First-principles data

formula; system; functional; remark; work function Φ [eV]
molybdenum ditelluride; isolated sheet, -1.6% in-plane biaxial strain; DFT (PBEsol); -; 4.43
HfZrSe2Te2; isolated sheet; DFT (PBE); -; 4.76
WMoO6; isolated sheet, +1.5% in-plane biaxial strain; DFT (PBEsol); doubtful; 7.92
HfPtSe2Te2; sheet; DFT-LDA; doubtful; 4.89
Sn2WCrS8; isolated sheet; optB86b-vdW; doubtful; 3.87
WPI; isolated sheet; r2SCAN meta-GGA; doubtful; 3.03
MnBiAlTe4; isolated sheet; RPBE; doubtful; 4.89
ReSeTe; sheet, on the lattice of WSeTe; DFT (PBE); -; 4.26
titanium ditelluride; isolated sheet; DFT (PBE); -; 4.84
VTaAs2Br2; sheet, +1% biaxial strain in its plane; DFT-LDA; doubtful; 4.25
Mo3Nb2VS12; isolated sheet, -1.5% in-plane biaxial strain; DFT (PBEsol); -; 5.99
TiSnSe4; sheet; DFT (PBEsol); -; 5.69
Ga2SeTe2; isolated sheet; HSEsol; doubtful: this k-mesh is coarse for a metal; 5.26
MnPTe3; isolated sheet, +1.5% in-plane biaxial strain; DFT-LDA; -; 4.64
CrTaSe4; isolated sheet, uniaxially strained by +1.6% along a shortest lattice vector; DFT (PBEsol); -; 5.07
Sn2S3Te; sheet, on the lattice of W2S3Te; r2SCAN meta-GGA; doubtful: the cells may differ in a second way, such as a distortion that only some of them made, so their differences needn't come from the stated change; 4.62
Ti3SnSe8; isolated sheet, -1% in-plane biaxial strain; DFT (PBE); -; 5.29
Ti2Sn2WSe10; isolated sheet; revPBE; -; 5.24
WMo3SeTe7; isolated sheet, +1.5% in-plane biaxial strain; DFT (PBEsol); doubtful; 4.59
SnCuO2; isolated sheet, uniaxially strained by +1.6% along a shortest lattice vector; DFT (PBE); doubtful; 5.14
VSnS4; isolated sheet, in-plane uniaxial ε = +2%, ⊥ shortest lattice translation; DFT (PBE); -; 5.94
niobium diselenide; isolated sheet; AM05; -; 5.61
VS2; sheet, +3% uniaxial strain in its plane, at right angles to a shortest lattice vector; DFT (PBEsol); -; 5.99
Ge2P2Te; isolated sheet, -1.2% in-plane biaxial strain; PW91; -; 5.01